CuInO (space group #13), +1.5% uniaxial strain parallel to [100]
functional: DFT-PBEsol
cell volume per atom: 16.9 Å³ per atom

Cs2KInI6 (space group Fm-3m), +2.4% biaxial strain in the (001) plane
functional: DFT-PBEsol
remark: doubtful
hole effective mass mh* harmonically averaged over directions: 1.177 mₑ

GeBi2Se4 (space group R-3m)
functional: DFT (LDA)
formation enthalpy: -0.08 eV/atom

In3AlP2Sb2 (space group R3m)
functional: DFT-PBEsol
formation enthalpy: -0.09 eV/atom

VTa₂C₃ (space group #71), ε_biax = +2.4% in the (100) plane
functional: DFT-PBE
DOS within ~0.2 eV of EF: 0.446 states/eV per atom

Mn3Ag2Cu (space group P3m1)
functional: PET-OMat-S (machine-learned potential)
cell volume per atom: 14.7 Å³ per atom

HfSSe (space group R3m), -2.4% uniaxial strain along [1-100]
functional: PBE+D3(BJ)
ΔE vs. the undeformed cell: 4.982 meV atom⁻¹
uniaxial stress (tension positive): -2.816 GPa

germania (space group #15), ε_biax = +0.5% in the (001) plane
functional: DFT-PBEsol
remark: doubtful
hole effective mass mh* harmonically averaged over directions: 5.359 mₑ